Crystal  Symmetry  Theory  Result
AsLa₂Ni₂Sb  P6̄m2  r2SCAN meta-GGA  average net Bader charge per La atom 1.55 e; average net Bader charge per Ni atom -0.49 e; average net Bader charge per Sb atom -0.91 e; average net Bader charge per As atom -1.22 e
Sc₄SrZn₅  P4/mmm  r2SCAN meta-GGA  unscreened Drude ħω_p 3.67 eV; lowest unscreened intraband plasma energy over electric-field directions 1.71 eV; lowest volume plasmon energy E_p 12.63 eV; plasmonic quality factor −ε_1/ε_2 at 633 nm 0.01; solar-weighted absorptance of an optically thick sample 46 %; visible transmittance T_vis at a film thickness of 10 nm 29 %